Computed values

free pair of neutral aluminum and zinc atoms, lowest electronic state found, classical scattering by the repulsive part of the potential, by centre-of-mass energy
functional: scalar-relativistic PBE0
remark: not checked against measurements
momentum-transfer cross section (at 100 eV): 2.94 Å²
momentum-transfer cross section (at 300 eV): 1.75 Å²
momentum-transfer cross section (at 1000 eV): 0.862 Å²
momentum-transfer cross section (at 3000 eV): 0.398 Å²

an isolated pair of neutral Rb and Ru atoms, lowest electronic state found, classical scattering by the repulsive part of the potential, by centre-of-mass energy
functional: scalar-relativistic CCSD(T)
remark: not checked against measurements
momentum-transfer cross section (at 100 eV): 4.68 Å²
momentum-transfer cross section (at 300 eV): 3.02 Å²
momentum-transfer cross section (at 1000 eV): 1.68 Å²
momentum-transfer cross section (at 3000 eV): 0.873 Å²

an isolated pair of neutral Mg and V atoms, lowest electronic state found, classical scattering by the repulsive part of the potential, by centre-of-mass energy
functional: scalar-relativistic CCSD(T)
remark: not checked against measurements; less sure, as one determinant describes the pair poorly
momentum-transfer cross section (at 100 eV): 3.04 Å²
momentum-transfer cross section (at 300 eV): 1.64 Å²
momentum-transfer cross section (at 1000 eV): 0.729 Å²
momentum-transfer cross section (at 3000 eV): 0.327 Å²

free pair of neutral hydrogen and rhodium atoms, lowest electronic state found, classical scattering by the repulsive part of the potential, by centre-of-mass energy
functional: scalar-relativistic PBE0
remark: not checked against measurements
momentum-transfer cross section (at 100 eV): 1.03 Å²
momentum-transfer cross section (at 300 eV): 0.510 Å²
momentum-transfer cross section (at 1000 eV): 0.182 Å²
momentum-transfer cross section (at 3000 eV): 0.0577 Å²

free pair of neutral manganese and tin atoms, lowest electronic state found, classical scattering by the repulsive part of the potential, by centre-of-mass energy
functional: scalar-relativistic CCSD(T)
remark: not checked against measurements; less sure, as one determinant describes the pair poorly
momentum-transfer cross section (at 100 eV): 4.57 Å²
momentum-transfer cross section (at 300 eV): 2.79 Å²

free pair of neutral vanadium and gold atoms, lowest electronic state found, classical scattering by the repulsive part of the potential, by centre-of-mass energy
functional: scalar-relativistic ωB97M-V
remark: not checked against measurements
momentum-transfer cross section (at 100 eV): 4.34 Å²
momentum-transfer cross section (at 300 eV): 2.77 Å²
momentum-transfer cross section (at 1000 eV): 1.58 Å²
momentum-transfer cross section (at 3000 eV): 0.857 Å²

free pair of neutral sulfur and nickel atoms, lowest electronic state found, classical scattering by the repulsive part of the potential, by centre-of-mass energy
functional: scalar-relativistic CCSD(T)
remark: not checked against measurements; less sure, as one determinant describes the pair poorly
momentum-transfer cross section (at 300 eV): 1.75 Å²
momentum-transfer cross section (at 1000 eV): 0.921 Å²
momentum-transfer cross section (at 3000 eV): 0.434 Å²

free pair of neutral helium and zirconium atoms, lowest electronic state found, classical scattering by the repulsive part of the potential, by centre-of-mass energy
functional: scalar-relativistic PBE0
remark: not checked against measurements
momentum-transfer cross section (at 100 eV): 1.64 Å²
momentum-transfer cross section (at 300 eV): 0.814 Å²
momentum-transfer cross section (at 1000 eV): 0.313 Å²
momentum-transfer cross section (at 3000 eV): 0.108 Å²

an isolated pair of neutral Ti and Rh atoms, lowest electronic state found, classical scattering by the repulsive part of the potential, by centre-of-mass energy
functional: scalar-relativistic PBE0
remark: not checked against measurements
momentum-transfer cross section (at 100 eV): 3.62 Å²
momentum-transfer cross section (at 300 eV): 2.36 Å²
momentum-transfer cross section (at 1000 eV): 1.35 Å²
momentum-transfer cross section (at 3000 eV): 0.692 Å²

free pair of neutral neon and tantalum atoms, lowest electronic state found, classical scattering by the repulsive part of the potential, by centre-of-mass energy
functional: scalar-relativistic Hartree-Fock
remark: not checked against measurements
momentum-transfer cross section (at 100 eV): 3.33 Å²
momentum-transfer cross section (at 300 eV): 1.95 Å²
momentum-transfer cross section (at 1000 eV): 1.02 Å²
momentum-transfer cross section (at 3000 eV): 0.509 Å²

free pair of neutral argon and nickel atoms, lowest electronic state found, classical scattering by the repulsive part of the potential, by centre-of-mass energy
functional: scalar-relativistic Hartree-Fock
remark: not checked against measurements
momentum-transfer cross section (at 100 eV): 3.13 Å²
momentum-transfer cross section (at 300 eV): 1.82 Å²
momentum-transfer cross section (at 1000 eV): 0.970 Å²
momentum-transfer cross section (at 3000 eV): 0.465 Å²

an isolated pair of neutral S and Kr atoms, lowest electronic state found, classical scattering by the repulsive part of the potential, by centre-of-mass energy
functional: scalar-relativistic MP2
remark: not checked against measurements
momentum-transfer cross section (at 100 eV): 3.97 Å²
momentum-transfer cross section (at 300 eV): 2.32 Å²
momentum-transfer cross section (at 1000 eV): 1.11 Å²

free pair of neutral scandium and tungsten atoms, lowest electronic state found, classical scattering by the repulsive part of the potential, by centre-of-mass energy
functional: scalar-relativistic r2SCAN
remark: not checked against measurements
momentum-transfer cross section (at 100 eV): 4.05 Å²
momentum-transfer cross section (at 300 eV): 2.61 Å²
momentum-transfer cross section (at 1000 eV): 1.47 Å²
momentum-transfer cross section (at 3000 eV): 0.779 Å²

free pair of neutral selenium and osmium atoms, lowest electronic state found, classical scattering by the repulsive part of the potential, by centre-of-mass energy
functional: scalar-relativistic ωB97M-V
remark: not checked against measurements
momentum-transfer cross section (at 100 eV): 4.73 Å²
momentum-transfer cross section (at 300 eV): 3.11 Å²
momentum-transfer cross section (at 1000 eV): 1.76 Å²
momentum-transfer cross section (at 3000 eV): 0.982 Å²

an isolated pair of neutral O and Au atoms, lowest electronic state found, classical scattering by the repulsive part of the potential, by centre-of-mass energy
functional: scalar-relativistic LDA
remark: not checked against measurements
momentum-transfer cross section (at 100 eV): 2.95 Å²
momentum-transfer cross section (at 300 eV): 1.83 Å²
momentum-transfer cross section (at 1000 eV): 0.969 Å²
momentum-transfer cross section (at 3000 eV): 0.472 Å²

free pair of neutral sodium and rhodium atoms, lowest electronic state found, classical scattering by the repulsive part of the potential, by centre-of-mass energy
functional: scalar-relativistic MP2
remark: not checked against measurements; less sure, as one determinant describes the pair poorly
momentum-transfer cross section (at 1000 eV): 0.983 Å²
momentum-transfer cross section (at 3000 eV): 0.466 Å²

free pair of neutral hydrogen and indium atoms, lowest electronic state found, classical scattering by the repulsive part of the potential, by centre-of-mass energy
functional: scalar-relativistic PBE0
remark: not checked against measurements
momentum-transfer cross section (at 100 eV): 1.11 Å²
momentum-transfer cross section (at 300 eV): 0.531 Å²
momentum-transfer cross section (at 1000 eV): 0.196 Å²
momentum-transfer cross section (at 3000 eV): 0.0627 Å²

free pair of neutral bromine and krypton atoms, lowest electronic state found, classical scattering by the repulsive part of the potential, by centre-of-mass energy
functional: scalar-relativistic CCSD(T)
remark: not checked against measurements
momentum-transfer cross section (at 100 eV): 4.76 Å²
momentum-transfer cross section (at 300 eV): 2.84 Å²
momentum-transfer cross section (at 1000 eV): 1.48 Å²

an isolated pair of neutral Mg and Y atoms, lowest electronic state found, classical scattering by the repulsive part of the potential, by centre-of-mass energy
functional: scalar-relativistic Hartree-Fock
remark: not checked against measurements
momentum-transfer cross section (at 100 eV): 3.85 Å²
momentum-transfer cross section (at 300 eV): 2.05 Å²
momentum-transfer cross section (at 1000 eV): 0.993 Å²
momentum-transfer cross section (at 3000 eV): 0.457 Å²

an isolated pair of neutral Fe and Ru atoms, lowest electronic state found, classical scattering by the repulsive part of the potential, by centre-of-mass energy
functional: scalar-relativistic ωB97M-V
remark: not checked against measurements
momentum-transfer cross section (at 100 eV): 3.60 Å²
momentum-transfer cross section (at 300 eV): 2.36 Å²
momentum-transfer cross section (at 1000 eV): 1.36 Å²
momentum-transfer cross section (at 3000 eV): 0.730 Å²

free pair of neutral nitrogen and thallium atoms, lowest electronic state found, classical scattering by the repulsive part of the potential, by centre-of-mass energy
functional: scalar-relativistic PBE0
remark: not checked against measurements
momentum-transfer cross section (at 100 eV): 3.05 Å²
momentum-transfer cross section (at 300 eV): 1.84 Å²
momentum-transfer cross section (at 1000 eV): 0.940 Å²
momentum-transfer cross section (at 3000 eV): 0.446 Å²

free pair of neutral aluminum and arsenic atoms, lowest electronic state found, classical scattering by the repulsive part of the potential, by centre-of-mass energy
functional: scalar-relativistic Hartree-Fock
remark: not checked against measurements
momentum-transfer cross section (at 100 eV): 3.22 Å²
momentum-transfer cross section (at 300 eV): 1.84 Å²
momentum-transfer cross section (at 1000 eV): 0.930 Å²
momentum-transfer cross section (at 3000 eV): 0.426 Å²

an isolated pair of neutral Ba and Hf atoms, lowest electronic state found, classical scattering by the repulsive part of the potential, by centre-of-mass energy
functional: scalar-relativistic LDA
remark: not checked against measurements
momentum-transfer cross section (at 100 eV): 5.76 Å²
momentum-transfer cross section (at 300 eV): 3.70 Å²
momentum-transfer cross section (at 1000 eV): 2.11 Å²
momentum-transfer cross section (at 3000 eV): 1.19 Å²

free pair of neutral selenium and tin atoms, lowest electronic state found, classical scattering by the repulsive part of the potential, by centre-of-mass energy
functional: scalar-relativistic CCSD(T)
remark: not checked against measurements
momentum-transfer cross section (at 100 eV): 4.76 Å²
momentum-transfer cross section (at 300 eV): 3.05 Å²